Simulation summary

According to HSE06@PBE, B5AlN6 [R3] has a computed minimum vertical band gap of 7.063 eV.

At the GLLB-SC level, ClPSi [P1, triclinic] (under uniaxial strain of -1.6% in the [001] direction) (remark: doubtful) shows a CBM effective mass of 0.99 mₑ.

At the GGA-PBEsol level, B₂BaO₆Zr [R-3, rhombohedral] shows a unit cell dimension a of 5.170 Å, a c-axis length of 16.82 Å, a mass density of 4.428 g/cc, an average nearest-neighbor distance of 1.587 Å, a distance from oxygen to the closest atom in its first coordination shell of 1.377 Å and a longest center-to-vertex distance in the O coordination polyhedron of 1.377 Å.

According to GGA-PBEsol, Pb2GaSbO6 [P4/mmm] (+2.25% uniaxial strain along [110]) has a unit cell dimension a of 3.991 Å, a c-axis length of 7.954 Å, a mass density of 9.205 g/cc, an average nearest-neighbor distance of 2.116 Å, a distance from gallium to the closest atom in its first coordination shell of 1.995 Å and a longest center-to-vertex distance in the Ga coordination polyhedron of 2.016 Å.

At the CHGNet 0.3.0 (machine-learned potential) level, Ge₃Si [P3m1, trigonal] shows an atomic volume of 23.0 Å3/atom.

According to GFN1-xTB (tight binding), MoNb₂S₈W [Cm, monoclinic] (under biaxial strain of -1.2% in the (100) plane) has a DOS near E_F (about ±0.4 eV) of 0.637 states/eV per atom.

According to SevenNet-0 (machine-learned potential), Cd3Bi2 [Pn-3m] has an atomic volume of 34.6 Å3/atom.

At the r²SCAN level, a 2D sheet of BrCrS (in-plane uniaxial ε = +2.4%, ⊥ shortest lattice translation, other dimensions kept constant) shows a maximum local spin moment of 3.074 μB, a total energy per atom referenced to zero strain of 5.129 meV per atom and a uniaxial stress (tension positive) of 2.414 N/m.

According to r²SCAN, HfO₄Ti [P-4m2, tetragonal] has an atomic volume of 10.5 Å3/atom.

At the r²SCAN level, Co2OF3 [Imma] shows a net spin moment of 0.17 μB per atom.

According to r²SCAN, B2 AlCo (at p = 2.5 GPa) has an atomic volume of 11.1 Å3/atom.

According to rev-vdW-DF2, Mo₂SSe₃ [P3m1, trigonal] has an atomic volume of 19.8 Å3/atom.

At the GGA-PBEsol level, MnFePd3Ni3 [P-4m2] (-0.8% biaxial strain in the (100) plane) shows a c-axis length of 7.345 Å, a mass density of 10.11 g/cc, an average nearest-neighbor distance of 2.532 Å, a distance from manganese to the closest atom in its first coordination shell of 2.604 Å, a longest center-to-vertex distance in the Mn coordination polyhedron of 2.706 Å and a lattice strain Δd/d_0 of the (100) planes of 0.967 %.

According to GGA-PBE, Cd4SSe2Te [Cm] (-2% uniaxial strain along [010]) has a computed band-gap energy of 0.31 eV.

At the GGA-PBEsol level, Ag₂TaW [Imm2, orthorhombic] (at p = 12 GPa) (remark: doubtful: the cells may differ in a second way, such as a distortion that only some of them made, so their differences needn't come from the stated change) shows a longest center-to-vertex distance in the Ag coordination polyhedron of 3.475 Å and a volume change of -6.351 %.

At the PET-MAD-S 1.6 (machine-learned potential) level, Pt4SiHf3 [Pm] shows a formation energy from the elements of -1.01 eV/atom.

According to GGA-PBE, FeB-type SiZr (under biaxial strain of +1.5% in the (010) plane) has a longest center-to-vertex distance in the Si coordination polyhedron of 2.979 Å and a lattice strain Δd/d_0 of the (010) planes of -1.155 %.

At the GGA-PBEsol level, AlN₆Sc₅ [P3m1, trigonal] (in the unit cell of In₅AlN₆) shows an average nearest-neighbor distance of 2.082 Å and an average of the 4 shortest interatomic distances from the Sc site of 2.136 Å.

According to LDA, Ge₂SSe [P2₁/m, monoclinic] (+3% [100]/[010] shear strain) (remark: doubtful) has a CBM effective mass of 0.19 mₑ.

According to r2SCAN+D3(BJ), GeTe₄Zr [Cmc2₁, orthorhombic] (under uniaxial strain of -3.6% in the [001] direction) has a total energy per atom referenced to zero strain of 8.598 meV per atom and a longitudinal stress in uniaxial tension (+) or compression (−) of -2.543 GPa.

According to PW91, Mg₂Si [Fm-3m, cubic] (in the unit cell of Mg₂Ge) has a computed minimum vertical band gap of 1.760 eV. Measurements on unstrained Mg2Si (antifluorite, Fm-3m) find a smallest direct gap of 2.27 eV (E0 transition at k = 0, tentative assignment, electroreflectance).

According to LDA, S₅Se₃SnW₃ [P3m1, trigonal] (under uniaxial strain of -1.5% in the [11-20] direction) has a DOS near E_F (about ±0.4 eV) of 0.174 states/eV per atom.

According to GGA-PBEsol, cubic O₃SrZr [Pm-3m, cubic] (remark: doubtful) has an average nearest-neighbor distance of 2.235 Å and an average of the 6 shortest interatomic distances from the Zr site of 2.064 Å.

According to GGA-PBE, Zn2SSe [P-4m2] (+0.5% biaxial strain in the (001) plane) has an atomic volume of 21.9 Å3/atom.

At the CHGNet 0.3.0 (machine-learned potential) level, cubic Li3Bi [Fm-3m] (+2.4% biaxial strain in the (001) plane) shows an atomic volume of 19.2 Å3/atom.

At the PET-OMat-S (machine-learned potential) level, GaAlN2 [R-3m] (at 12 GPa) shows an atomic volume of 8.7 Å3/atom.

At the PBE+D3(BJ) level, Mo3ReS8 [Imm2] (-0.5% biaxial strain in the (010) plane) shows a DOS near E_F (about ±0.4 eV) of 0.237 states/eV per atom, a total energy per atom referenced to zero strain of 0.693 meV per atom and a mean in-plane stress (negative in compression) of -1.156 GPa.

At the PET-OMAD-S (machine-learned potential) level, C₅Si₄Sn [P3m1, trigonal] ((0001)-plane biaxial strain: +1.6%, cell clamped out of plane) (remark: without LO-TO splitting) shows a top zone-centre optical mode of 875 1/cm.

At the GGA-PBEsol level, a 2D sheet of SSeZr (in the unit cell of SnSSe) shows a CBM depth below vacuum of 5.21 eV.

At the GGA-PBE level, GeNi₃Pt₃Si₂ [I-4m2, tetragonal] shows a DOS near E_F (about ±0.2 eV) of 0.314 states/eV per atom.

At the GGA-PBE level, a 2D sheet of HfSe₂Te₂Zr (+1.5% in-plane biaxial strain) shows a work function φ of 4.76 eV.

According to GGA-PBE, O₃SrTi [Amm2, orthorhombic] (uniaxial strain ∥ [001]: +3%, transverse dimensions constant) has a total energy per atom referenced to zero strain of 5.799 meV per atom and a longitudinal stress in uniaxial tension (+) or compression (−) of 4.984 GPa.